(101)-oriented alpha-cristobalite SiO2 with 4.9 Q3 Si-OH surface sites per nm², band of the O-H stretch of hydrogen-bonded OH bonded to Hf and Si (one mode per cell) at the reacting site before the step O-HfCl3* + H2Se → O-HfCl2(SeH)* + HCl (earlier: HfCl4 binds at O-H and loses Cl as HCl), cell area 1.6 nm² / rev-vdW-DF2 (remark: not checked against measurements) / infrared intensity (per cell, field normal to the surface): 1.0 km/mol
β-Si3N4(0001) with 6.0 NH2/nm² and 6.0 NH/nm², band of the rock of NH2 bonded to Si (2 modes per cell) at the reacting site after the step N-H* + SiPh(OMe)3 → N-SiPh(OMe)2* + MeOH, cell area 1.5 nm² / rev-vdW-DF2 (remark: not checked against measurements; the product may have lower forms) / infrared intensity (per cell, field normal to the surface): 18 km/mol
bare Si(100), with buckled dimers (p(2×2)), band of the C-C stretch of CH3 bonded to C (mixed with the rock of CH3 bonded to C; the highest in wavenumber of 3 such; 3 modes per cell) at the reacting site after the step Hf(NEtMe)4 → Hf(NEtMe)3* + NEtMe*, 1.2 nm² cell / PBEsol (remark: not checked against measurements; the product may have lower forms) / infrared intensity (per cell, field normal to the surface): 0.3 km/mol
a-InGaZnO4 surface at a coverage of 6.9 OH/nm², band of the bend of OH bonded to Ga (the lower in wavenumber of 2 such; one mode per cell) at the reacting site before the step O-H* + TiCl4 → O-TiCl3* + HCl, cell area 1.2 nm² / PBEsol (remark: not checked against measurements; one small patch, and a learned potential made the glass; rough, from few k-points) / infrared intensity (per cell, summed over both in-plane directions): 80 km/mol
pristine m-HfO2(-111) surface, band of the antisymmetric C-H stretch of CH3 bonded to Si (5 modes per cell) at the reacting site after the step SiMe3Cl → SiMe3* + Cl*, cell area 1.3 nm² / r2SCAN+rVV10 (remark: not checked against measurements; the product may have lower forms) / infrared intensity (per cell, field normal to the surface): 9.4 km/mol